Within ωB97M-V//ωB97X-D3(BJ), the reaction SiHClBrI⁺(g) → SiHClI(g) + Br⁺(g) (remark: not checked against measurements) is found to have an E_diss at 0 K of 5.84 eV.

the gas-phase dissociation HfCl3(OPh)⁺ → HfCl3⁺ + OPh was studied in ωB97M-V//ωB97X-D3(BJ) (remark: not checked against measurements), where its E_diss at 0 K equals 3.90 eV.

Within ωB97M-V//ωB97X-D3(BJ), the gas-phase dissociation SiCl(OMe)⁺ → Si(OMe) + Cl⁺ (remark: not checked against measurements) is found to have an E_diss at 0 K of 8.58 eV.

the gas-phase dissociation As(tBu)⁺ (rearranged) → As + tBu⁺ was studied in ωB97M-V//ωB97X-D3(BJ) (remark: not checked against measurements), where its E_diss at 0 K equals 0.95 eV.